Computed values

Compound & Space group & Case & Method & Remark & Result \\
\hline
Bi$_3$In$_3$S$_5$Se$_3$ & #1 & - & PET-OMAD-S (machine-learned potential) & - & isotropic aggregate V$_S$ 1.362 km s⁻¹; Debye characteristic temperature from elastic data 151.8 K \\
NbAsO$_5$ (niobium oxide arsenate) & #85 & (100)-oriented surface, 13.2 Å film & r2SCAN+D3(BJ)-ATM+SOC & - & electron affinity 5.17 eV \\
AlAs$_2$Hf$_5$Zr & #38 & - & LDA & doubtful: it includes the strain energy of another functional's geometry & formation enthalpy -0.65 eV atom⁻¹ \\
MgPb$_4$S$_5$ & #71 & neutral S-site vacancy (site 3 of 3), 30-atom cell & r2SCAN & - & computed widest gap in the density of states around E$_F$ 0.804 eV; computed ε(lowest unoccupied) − ε(highest occupied) 0.804 eV \\
RbAuBr$_4$ (rubidium tetrabromoaurate) & #14 & (001)-oriented surface, 8.7 Å film & HSE06 & - & ionization potential (IP) 7.53 eV \\
Ga$_5$Mg & #12 & neutral B at an interstitial site, 36-atom cell & HSE06 & - & D(E) averaged from about 0.4 eV below to about 0.4 eV above E$_F$ 0.318 states/eV per atom \\
GePdY$_2$ & #38 & (010)-oriented surface, 3.9 Å film & r2SCAN & - & surface energy γ 1.33 J/m² \\
SrCaCu4Al6 & P6/mmm & - & PBEsol+D3(BJ) & doubtful: it includes the strain energy of another functional's geometry & formation enthalpy -0.28 eV atom⁻¹ \\